We ran r2SCAN, from the optical spectrum on ReTa4P5 [I4/m] and found that its ħω_p (Drude) is 3.60 eV. We ran r2SCAN, from the optical spectrum on CdI2-type TiTe2 and found that its ħω_p (Drude) is 2.38 eV. When ThSbTe [P4/nmm] is calculated with r2SCAN, from the optical spectrum, the ħω_p (Drude) is 4.29 eV. When AuMg2Li [F-43m] is calculated with r2SCAN, from the optical spectrum, the ħω_p (Drude) is 7.59 eV. We ran r2SCAN, from the optical spectrum on Li3Pd3InGe5 [Pbam] (wavelength: 800, thickness: 10) and found that its ħω_p (Drude) is 2.74 eV. When AlCd4Sr [Cmmm] (wavelength: 532, thickness: 10) is calculated with PBEsol, from the optical spectrum, the ħω_p (Drude) is 5.48 eV. We ran r2SCAN, from the optical spectrum on LuPtP [P-6m2] and found that its ħω_p (Drude) is 4.63 eV. When Zr5Ag4 [I4/mmm] is calculated with r2SCAN, from the optical spectrum, the ħω_p (Drude) is 3.98 eV. When Pt3RbB [P6/mmm] is calculated with r2SCAN, from the optical spectrum, the ħω_p (Drude) is 4.53 eV. When ZrSiI [P4/nmm] is calculated with r2SCAN+rVV10, from the optical spectrum, the ħω_p (Drude) is 3.20 eV. When InPdCa2 [Fm-3m] (wavelength: 633, thickness: 10) is calculated with PBE, from the optical spectrum, the ħω_p (Drude) is 5.91 eV. When ReHf [Pm-3m] is calculated with r2SCAN, from the optical spectrum, the ħω_p (Drude) is 7.61 eV. We ran r2SCAN, from the optical spectrum on C15 Ni2Ca [Fd-3m] and found that its ħω_p (Drude) is 3.30 eV. We ran r2SCAN, from the optical spectrum on CuZrSi [Pnma] and found that its ħω_p (Drude) is 3.15 eV. When Rh3LuB2 [P6/mmm] (wavelength: 633, thickness: 10) is calculated with r2SCAN+rVV10, from the optical spectrum, the ħω_p (Drude) is 4.93 eV. We ran r2SCAN, from the optical spectrum on Pd2MgSi [Fm-3m] and found that its ħω_p (Drude) is 7.50 eV. When AgIBr [P-1] is calculated with r2SCAN, from the optical spectrum, the ħω_p (Drude) is 3.30 eV. When Ru2YB2 [Fddd] is calculated with r2SCAN, from the optical spectrum, the ħω_p (Drude) is 2.88 eV. When SnSrP [P4/nmm] is calculated with r2SCAN, from the optical spectrum, the ħω_p (Drude) is 4.11 eV. We ran r2SCAN, from the optical spectrum on Cu9BaP2 [I4/mmm] (wavelength: 800, thickness: 10) and found that its ħω_p (Drude) is 4.89 eV. We ran r2SCAN+rVV10, from the optical spectrum on TlPbTe2Cl2 [P21/m] and found that its ħω_p (Drude) is 5.35 eV. We ran PBEsol, from the optical spectrum on Tl5Mg2CaLi2 [P4/mmm] (wavelength: 300, thickness: 10) and found that its ħω_p (Drude) is 6.88 eV. When MgCuS4 [P21/c] is calculated with r2SCAN, from the optical spectrum, the ħω_p (Drude) is 3.06 eV. We ran r2SCAN+rVV10, from the optical spectrum on CsScI3 [P63/mmc] and found that its ħω_p (Drude) is 1.74 eV.